Ba3Bi2S7 (space group C2/m) by r2SCAN+rVV10 -> electron density of states mass 1.4 m_e, effective density of conduction states at 300 K 4.3e+19 per cm³, distance to the next conduction band 0.33 eV, hole mass 3.2 m_e, hole density of states mass 7.8 m_e, effective density of valence states at 300 K 5.5e+20 per cm³
KRuTeO6 (space group P312) by r²SCAN -> electron density of states mass 6.8 m_e, effective density of conduction states at 300 K 4.5e+20 per cm³, distance to the next conduction band of its spin 0.45 eV, hole mass 11 m_e, hole density of states mass 11 m_e, effective density of valence states at 300 K 8.8e+20 per cm³
LiMnO(PO4) (space group P-1) by r2SCAN+U -> electron density of states mass 4.0 m_e, effective density of conduction states at 300 K 2e+20 per cm³, distance to the next conduction band of its spin 0.15 eV, hole mass 3.8 m_e, hole density of states mass 11 m_e, effective density of valence states at 300 K 8.9e+20 per cm³
Na5GdMo4O16 (space group I41/a) by r²SCAN -> electron density of states mass 4.4 m_e, effective density of conduction states at 300 K 2.3e+20 per cm³, distance to the next conduction band of its spin 0.01 eV, distance to the conduction bottom of the other spin 0.01 eV, hole mass 13 m_e, hole density of states mass 11 m_e
FrAsH (space group C2/m) by r2SCAN+rVV10 -> electron density of states mass 0.52 m_e, effective density of conduction states at 300 K 9.5e+18 per cm³, distance to the next conduction band 0.74 eV, hole mass 0.65 m_e, hole density of states mass 0.78 m_e, effective density of valence states at 300 K 1.7e+19 per cm³
CeAgPa2O8 (space group F222) by r²SCAN -> electron density of states mass 5.5 m_e, effective density of conduction states at 300 K 3.2e+20 per cm³, distance to the next conduction band of its spin 0.55 eV, hole mass 7.0 m_e, hole density of states mass 7.5 m_e, effective density of valence states at 300 K 5.2e+20 per cm³
K3NaRu2O8 (space group C2/c) by r²SCAN -> electron density of states mass 16 m_e, effective density of conduction states at 300 K 1.6e+21 per cm³, distance to the next conduction band of its spin 0.00 eV, hole mass 15 m_e, hole density of states mass 12 m_e, effective density of valence states at 300 K 1.1e+21 per cm³
ordered Ba0.5Sr1.5Pb (space group Pmc21) by r²SCAN -> electron density of states mass 0.16 m_e, effective density of conduction states at 300 K 1.7e+18 per cm³, distance to the next conduction band 0.30 eV, hole mass 0.45 m_e, hole density of states mass 0.99 m_e, effective density of valence states at 300 K 2.5e+19 per cm³
spinel CdMn2O4 by r2SCAN+U -> electron density of states mass 1.8 m_e, effective density of conduction states at 300 K 6.3e+19 per cm³, distance to the next conduction band of its spin 0.08 eV, hole mass 2.1 m_e, hole density of states mass 5.2 m_e, effective density of valence states at 300 K 3e+20 per cm³
ordered W0.5Mo0.5Te1.5Se0.5 (space group P3m1) by r2SCAN+rVV10 -> electron density of states mass 1.2 m_e, effective density of conduction states at 300 K 3.3e+19 per cm³, distance to the next conduction band 0.92 eV, hole mass 0.77 m_e, hole density of states mass 1.2 m_e, effective density of valence states at 300 K 3.4e+19 per cm³
BeSiP2 (space group I-42d) by r²SCAN -> electron density of states mass 1.1 m_e, effective density of conduction states at 300 K 3.1e+19 per cm³, distance to the next conduction band 0.00 eV, hole mass 0.43 m_e, hole density of states mass 1.5 m_e, effective density of valence states at 300 K 4.5e+19 per cm³
K2PS5 (space group P-1) by r2SCAN+rVV10 -> electron density of states mass 4.8 m_e, effective density of conduction states at 300 K 2.7e+20 per cm³, distance to the next conduction band 0.50 eV, hole mass 1.9 m_e, hole density of states mass 1.9 m_e, effective density of valence states at 300 K 6.4e+19 per cm³
Rb3La2SmTe6 (space group C2/m) by r2SCAN+rVV10 -> electron density of states mass 1.4 m_e, effective density of conduction states at 300 K 4.2e+19 per cm³, distance to the next conduction band 0.16 eV, hole mass 0.71 m_e, hole density of states mass 1.3 m_e, effective density of valence states at 300 K 3.8e+19 per cm³
CsKPuBr6 (space group P-31c) by r2SCAN+rVV10 -> electron density of states mass 15 m_e, effective density of conduction states at 300 K 1.4e+21 per cm³, distance to the next conduction band of its spin 0.00 eV, distance to the conduction bottom of the other spin 1.12 eV, hole mass 6.5 m_e, hole density of states mass 4.3 m_e
Na2Mn2VSe4 (space group C2/m) by r²SCAN -> electron density of states mass 7.4 m_e, effective density of conduction states at 300 K 5e+20 per cm³, distance to the next conduction band of its spin 0.03 eV, hole mass 6.8 m_e, hole density of states mass 11 m_e, effective density of valence states at 300 K 9.4e+20 per cm³
In2CrWO8 (space group Cmmm) by r2SCAN+U -> electron density of states mass 17 m_e, effective density of conduction states at 300 K 1.7e+21 per cm³, distance to the next conduction band of its spin 1.05 eV, hole mass 2.6 m_e, hole density of states mass 2.4 m_e, effective density of valence states at 300 K 9.3e+19 per cm³
ZnMnGa4Se8 (space group P-4) by r2SCAN+rVV10 -> electron density of states mass 0.25 m_e, effective density of conduction states at 300 K 3.1e+18 per cm³, distance to the next conduction band of its spin 0.33 eV, hole mass 1.9 m_e, hole density of states mass 4.8 m_e, effective density of valence states at 300 K 2.6e+20 per cm³
TlMnCl4 (space group Cccm) by r2SCAN+U+rVV10 -> electron density of states mass 5.7 m_e, effective density of conduction states at 300 K 3.5e+20 per cm³, distance to the next conduction band of its spin 0.04 eV, hole mass 2.1 m_e, hole density of states mass 4.8 m_e, effective density of valence states at 300 K 2.6e+20 per cm³
PaU2O8 (space group Pmma) by r²SCAN -> electron density of states mass 27 m_e, effective density of conduction states at 300 K 3.6e+21 per cm³, distance to the next conduction band of its spin 0.00 eV, hole density of states mass 26 m_e, effective density of valence states at 300 K 3.3e+21 per cm³, distance to the next valence band of its spin 0.00 eV
C14H20Co3N22O10 (space group P-1) by r2SCAN+rVV10 -> electron density of states mass 9.6 m_e, effective density of conduction states at 300 K 7.5e+20 per cm³, distance to the next conduction band of its spin 0.02 eV, distance to the conduction bottom of the other spin 0.93 eV, hole density of states mass 11 m_e, effective density of valence states at 300 K 9.6e+20 per cm³
NaTl2GaI4 (space group P2/m) by r2SCAN+rVV10 -> electron density of states mass 0.34 m_e, effective density of conduction states at 300 K 5.1e+18 per cm³, distance to the next conduction band 0.13 eV, hole mass 0.34 m_e, hole density of states mass 0.35 m_e, effective density of valence states at 300 K 5.1e+18 per cm³
CaCu2O4 (space group Pbcm) by r²SCAN -> electron density of states mass 2.8 m_e, effective density of conduction states at 300 K 1.2e+20 per cm³, distance to the next conduction band 0.19 eV, hole mass 5.8 m_e, hole density of states mass 9.5 m_e, effective density of valence states at 300 K 7.4e+20 per cm³
Rb2SnTe3 (space group P-1) by r2SCAN+rVV10 -> electron density of states mass 2.1 m_e, effective density of conduction states at 300 K 7.8e+19 per cm³, distance to the next conduction band 0.47 eV, hole mass 1.3 m_e, hole density of states mass 3.3 m_e, effective density of valence states at 300 K 1.5e+20 per cm³
C12H13N3O4 (space group Cc) by r2SCAN+rVV10 -> electron density of states mass 15 m_e, effective density of conduction states at 300 K 1.4e+21 per cm³, distance to the next conduction band 0.00 eV, hole mass 9.4 m_e, hole density of states mass 12 m_e, effective density of valence states at 300 K 1e+21 per cm³